Calculated properties

Calculations on LaYMo<sub>2</sub>N<sub>6</sub> (space group Pm, #6) with PET-OMAD-S (machine-learned potential) (remark: doubtful: the cell and its end members may not have kept one structure) yield a ΔH<sub>mix</sub> relative to YMoN<sub>3</sub> (P21/m) and LaMoN<sub>3</sub> (P21/m) of 6.749 meV per atom.